DFT results

compound; symmetry; system; method; free-standing single-layer band gap calculated with the HSE06 hybrid functional [eV]
Ge₇S₈Tl₂; P2₁/c; -; HSE06; 1.57
Bi₂O₃; P2/c; orbitals: Bi O; the single-layer tool (HSE06, on r2SCAN+D4's structure); 3.98
AsSbTe₃; R3m; -; HSE06; 0.98
BiGeHOSe₃Sr; C2/m; -; the single-layer tool (HSE06, on r2SCAN+rVV10's structure); 0.90